Computed values

Crystal	Space group	System	Method	Electronic DOS in a window of about ±0.4 eV centered on the Fermi energy [states/eV per atom]
Ta3Hf4TiSi8	Pmm2	-	rVV10	0.524
HfTiC2	R-3m	neutral vacant Hf site (Va_Hf), 28-atom cell	r2SCAN	0.268
CuZnS2	P3m1	under +2% of biaxial strain in the (0001) plane	r2SCAN	0.506
ZrNi4Zn	F-43m	Ti substituting for Zr, 1 in 4	PBEsol	0.715